a-InGaO (In:Ga = 1:2), In atom (neighbours O at 2.04, 2.12, 2.15 and 2.30 Å; H at 1.81 Å; nearest metal Ga at 3.25 Å; 1.81 Å from the defect) at interstitial H (charge -1; as H on metal; nearest metals In at 1.8 Å, In at 1.9 Å, Ga at 2.6 Å, Ga at 3.0 Å and Ga at 3.1 Å) by r2SCAN ΔSCF (remark: not checked against measurements; a learned potential made the glass; usually not the lowest form at this charge; includes a lasting rearrangement of the glass; without the cell's charged background, about 0.2 eV higher per unit of positive charge) -> In 3d core-level shift (CLS) from the mean In binding energy in the pristine film 0.08 eV
a-InZnO (In:Zn = 1:2), Zn atom (bonded to 4 O at 1.91 to 2.06 Å), pristine, quenched model 4 by r2SCAN (remark: such values missed their lab check; a learned potential made the glass) -> ⁶⁷Zn quadrupolar coupling constant C_Q 23.6 MHz, quadrupolar asymmetry parameter ηQ 0.30
CdTe, lithium dopant on a cadmium site (LiCd), dopant-favourable growth limit, (Δμ_Li, Δμ_Cd) = (-1.77, -1.03) eV with respect to the elements by r2SCAN+rVV10 with HSE06 band edges + a hydrogenic model with r2SCAN's band mass (remark: not checked against measurements) -> defect formation energy ΔHD,q (q = 0, EF = EV) 0.95 eV
the reaction NH3* + O* → NH2* + OH* on Si-terminated ZrSi2(021) (axes c < a < b) by optB88-vdW//rev-vdW-DF2 (remark: the same calculation in rev-vdW-DF2 missed its lab check) -> activation energy relative to the separately adsorbed reactants 0.68 eV
third transition state in the aqueous cleavage of the Si-O bond of Si(CH3)2-O in the ring Si(CH3)2O(SiH2O) (a cluster model of a low-k organosilicate) by H3PO4, 3 further explicit waters, etchant at 1 mol/L, associative path; at this point: Si-O breaks by ωB97M-V/SMD//B3LYP-D4 -> Wiberg bond index of the Si–O bond to the leaving group 0.36, IAO partial charge of the central Si 1.66 e, IAO charge q(O) of the leaving atom -0.85 e
amorphous In-Ga-Zn oxide (In:Ga:Zn = 3:2:1), O atom (neighbours In at 2.11 Å (which has 6 O), In at 2.16 Å (6 O), Zn at 2.27 Å (5 O), In at 2.32 Å (6 O)), defect-free, quenched sample 3, 1 eV broadening, energy scale calibrated to ZnO's measured peak by LAK with a full core hole on r2SCAN geometries (remark: such values missed their lab check; a learned potential made the glass) -> oxygen K-edge XAS onset (0.25 Mb cross-section threshold) 531.26 eV, center of mass of the O K-edge XAS spectrum between 528 and 548 eV 537.93 eV, E_peak (O K-edge XAS, peak 1 of 2) 532.8 eV, O K-edge photoabsorption peak location (no. 2 of 2) 538.7 eV
an extra W atom in amorphous GeSe, charge +2, Fermi level at mid-gap, mean over cells' lowest sites by PBEsol on r2SCAN geometries (remark: not checked against measurements; a learned potential made the glass; charge or spin leaves the guest in some cells; an electronic state is unsure) -> E_sol (ref. bulk W) 1.31 eV, solution energy referenced to the isolated W atom -7.84 eV
otherwise H-covered 3C-SiC(001)-2×1, reaction H(g) + NH2* → NH* + H2(g) (abstraction by a radical) at a surface Si atom, a neighbouring Si bears H, 1.52 nm² cell by HSE06-D3(BJ)//r2SCAN+rVV10 (remark: r2SCAN+rVV10 missed its lab check on barriers) -> apparent activation energy (TS relative to the separated reactants) 0.48 eV, ΔE‡_rev (adsorbed products) 0.47 eV
a Ga vacancy near the interface of Si3N4 on the polar faces of Al0.25Ga0.75N, 3.2 Å into the Al0.25Ga0.75N from interface 1, the metal face, (0001), of Al0.25Ga0.75N against Si3N4, at a site bonded to 4 N by r2SCAN (remark: one site in one model; the defect moves or rebonds away from this site; the same calculation in HSE06 missed its lab check) -> energy of the +3/0 transition level relative to the valence-band edge of Al0.25Ga0.75N 0.25 eV
interstitial H near the interface of SiO2 on 4H-SiC(1-100), 5.6 Å into the amorphous SiO2 from interface 2, bonded to 1 O at charge +1, bonded to 1 O at charge -1 by TASK (remark: one site in one model; shallow levels aren't counted; includes a wider rearrangement of the stack; its rebonding leaves an atom further out short of a bond; involves a charge that breaks a bond of the interface's own; the H stays a proton, with its electrons on the stack's own atoms; its depth differs with its charge) -> equilibrium charge state for EF = E_VBM of 4H-SiC 1 e, stable charge state at the CBM of 4H-SiC -1 e
wurtzite-type Al0.67Sc0.33N(0001) capacitor with Ti-terminated TiN(111) electrodes at zero bias, 8 cation planes thick, ordered alloy with zigzag chains of the rarer cation, rock-salt TiN strained to fit the film, abrupt single-domain model, polarized from bottom to top, with one added H atom in the layer of cation plane 4 from the bottom, one per 55 Å², neutral cell, planes counted from the interface that the polarization points away from by r2SCAN+rVV10 (remark: not checked against measurements; the electrode is strained by up to 5.6%) -> defect-induced band-edge shift in cation plane 1 (referenced to EF) -0.11 eV, defect-induced band-edge shift in cation plane 2 (referenced to EF) -0.36 eV, defect-induced band-edge shift in cation plane 3 (referenced to EF) -0.56 eV, defect-induced band-edge shift in cation plane 4 (referenced to EF) -0.90 eV, defect-induced band-edge shift in cation plane 5 (referenced to EF) -0.64 eV, defect-induced band-edge shift in cation plane 6 (referenced to EF) -0.47 eV
cubic BN, nickel dopant on a boron site (NiB), net spin moment: 3 μB for charge 0, 2 μB for charge -1 by DD-r2SCAN -> offset ΔQ of the potential energy curve minima for charge states 0 and -1 0.74 amu^½ Å, max. atomic displacement, 0/-1 0.09 Å
the reaction HfF3* → HfF2* + F* on Si-terminated HfSi(210) (axes b < c < a) by optB88-vdW//rev-vdW-DF2 (remark: the same calculation in rev-vdW-DF2 missed its lab check) -> reaction barrier measured from the adsorbed reactant 1.14 eV
monoclinic ZrO2 [P21/c], tantalum–hydrogen complex (Ta_Zr–H_i), charge -1, spin 1/2, about C1 symmetry, nucleus: O with 3 Zr at 2.09 to 2.25 Å, 1 H at 2.17 Å and 1 Ta at 2.17 Å, 2.17 Å from the atom with the most spin by DD-PBE0 on HSE06 geometries -> a_iso(¹⁷O) 2.94 MHz, ¹⁷O anisotropic hfi parameter (A∥ − a)/2 -3.05 MHz, ¹⁷O nuclear quadrupole coupling e²Qq/h -1.49 MHz, Voronoi spin population of the atom 0.031 electrons
initially bare monoclinic WO3(001), after replacing 1.8 O per nm² by S, 1.08 nm² cell by r2SCAN+rVV10 -> broken back-bond count per simulation cell 0
In-Ga-Zn oxide (amorphous, 2:1:3 metal atomic ratio), Zn atom (bonded to 4 O; 3.90 Å from the defect) at an O vacancy holding one H (charge +1; as H on metal; the missing O was bonded to 2 In and 2 Zn; nearest metals Zn at 1.8 Å, In at 2.0 Å, In at 2.5 Å, Zn at 2.7 Å and In at 3.5 Å) by HSE06 on r2SCAN geometries (remark: such values missed their lab check; a learned potential made the glass) -> ⁶⁷Zn quadrupolar coupling constant C_Q -20.0 MHz